Compound; Symmetry; Functional; Result
HfZr2Ge2; P4/mbm, no. 127; isotropic Eliashberg theory in r2SCAN; r2SCAN-based critical temperature within the isotropic Migdal–Eliashberg formalism 0.5 K
Ta5W2; R-3m, no. 166; r2SCAN meta-GGA; compression modulus 230 GPa
K4Pd(PO4)2; P-1; r2SCAN+rVV10; net magnetization 0.00 μB/atom
MgIn2Ge2; P4/mbm; r2SCAN+rVV10; mean atomic volume 22.2 Å³ per atom